B1 Ca1 Ni3 [P4mm], lattice fixed to that of CaPt3B
functional: optPBE-vdW
remark: doubtful: a control may not isolate what it is meant to, or may not be quite as described
lowest optical phonon at the zone centre (negative if imaginary): 99.59 cm⁻¹